r2SCAN+SOC run on cubic MnFe2Si (manganese iron silicide) [Fm-3m], +0.75% [001] uniaxial strain finished: total magnetic moment per atom = 0.75 Bohr magnetons per atom; vs observed: unstrained MnFe2Si (L2_1, Fm-3m): saturation moment per atom 0.583 μB
GGA-PBEsol run on tetragonal Zr-Ru compound Zr4Ru [I4/m] finished: calculated E_gap = 0.00 eV
PET-MAD-S 1.6 (machine-learned potential) run on hexagonal F2IK [P63/mmc] finished: atomic volume = 26.1 Å^3/atom
GGA-PBEsol run on tetragonal Zr2Ti2PbP (zirconium titanium lead phosphide) [I4mm] (remark: without LO-TO splitting) finished: highest phonon wavenumber at q = 0 (without LO–TO splitting) = 340 cm⁻¹
PET-MAD-S 1.6 (machine-learned potential) run on cubic Y-Cu-Pd compound Y2CuPd [Fm-3m] finished: shear modulus (VRH average) = 32.13 GPa, VRH-averaged elastic modulus E = 84.75 GPa, elastic stiffness coefficient c11 = 123.6 GPa, elastic stiffness coefficient c12 = 55.35 GPa, elastic stiffness coefficient c44 = 30.85 GPa, Poisson's ratio from the Hill-averaged bulk and shear moduli = 0.319
r2SCAN+rVV10 run on monoclinic MoSSe [Cm] finished: atomic volume = 19.4 Å^3/atom
HSE run on Ruddlesden-Popper Ba2O4Zr, 6 GPa finished: calculated E_gap = 4.63 eV
LDA run on monoclinic CaMg5N4 (calcium magnesium nitride) [C2] finished: atomic volume = 12.8 Å^3/atom